At the r²SCAN+SOC level, Zr2TaGe6 [C222] (remark: doubtful: it includes the strain energy of another functional's geometry) shows a ΔH_f of -0.42 eV atom⁻¹.
According to DFT (LDA), In4GaAs3Bi2 [Imm2] has a DOS within ~0.2 eV of E_F of 0.494 states/eV per atom.
At the DFT (r2SCAN) level, KCaHgSb [P-43m] shows an average volume per atom of 31.4 Å³ per atom.
According to hybrid DFT (HSE06), VSiO2 [R-3m] has a ΔH_f of -1.66 eV atom⁻¹.
At the SevenNet-0 (machine-learned potential) level, MnPd6In [P4/mmm] shows a compression modulus of 143 GPa.
At the MACE-MPA-0 (machine-learned potential) level, Cs2Li4UO6 [P-3m1] shows an average volume per atom of 15.4 Å³ per atom.
At the hybrid DFT (HSE06) level, Rb3MnO4 [I-42m] (same cell size and shape as K3MnO4) shows a largest atomic spin magnetic moment of 1.763 μ_B.
At the DFT-PBEsol level, CoCu4Al7 [Cmm2] shows an average volume per atom of 13.9 Å³ per atom.
According to DFT (r2SCAN), RbMgCrCl6 [P312] (spin-polarized, FM) has a magnetic moment per atom of 0.33 μ_B/atom.
At the DFT-PBEsol level, Ga2ScB2N5 [R3m] shows a strong optical absorption onset E_onset at 10 μm⁻¹ of 3.423 eV, a power reflection coefficient at 589 nm of 21.34 %, a refractive index at 589 nm of 2.717, a 589 nm extinction coefficient of 0.000, a refractive index at 193 nm of 2.601 and a 193 nm extinction coefficient of 1.082.
According to DFT (r2SCAN), Ge2N2O [Cmc21] (shear strain of +3.38% between the [100] and [010] directions) has a calculated E_g (direct) of 3.444 eV.
According to mBJ, YbBiO4 [I41/amd] (remark: doubtful) has a hole effective mass m_h* harmonically averaged over directions of 2.053 mₑ.